La$_5$Zn$_3$P$_3$O$_5$Br$_2$ in P4/nmm, No. 129 | r²SCAN | energy of formation: -2.5 eV per atom
HoSbO$_4$ in P$\bar{1}$, No. 2 | r2SCAN+rVV10 | volume: 12 Å³ per atom